Mg4SnSb in P4/mmm, (101) surface, 7.8 Å film | BEEF-vdW | E_vac − E_F 3.8 eV
Sc5AuAl4 in P4/mmm, neutral scandium vacancy (V_Sc) (site 3 of 3), 40-atom cell | r²SCAN+SOC | average DOS within approximately ±0.4 eV of the Fermi level 0.520 states/eV per atom
WIr, film, in (110) orientation,, about 8 Å thick ({100} on the underlying cubic axes), with Co for the outermost Ir | HSE12 | net magnetization 0.4 Bohr magnetons per atom
InGa4AlSb6 in Pm, neutral gallium vacancy (V_Ga) (site 3 of 4), 24-atom cell, from the pure elements | SCAN (remark: doubtful: it includes the strain energy of another functional's geometry) | formation enthalpy 2.3 eV
Co3Si4 in C2/m | SevenNet-0 (machine-learned potential) | V/N 13 Å^3/atom
Mg4Ag3In in P4/mmm, indium-site thallium (Tl_In), 1 in 4 | optB86b-vdW (remark: doubtful: it includes the strain energy of another functional's geometry) | substitution energy E_sub 0.2 eV
Co2AgAl (11-20) surface in P3m1, 6.7 Å film | DFT (PBEsol) | surface formation energy 1.6 J m⁻²
Mo2AsP in P-6m2, W substituting for Mo, 1 in 18 | SevenNet-l3i5 (machine-learned potential) | substitution energy E_sub 0.6 eV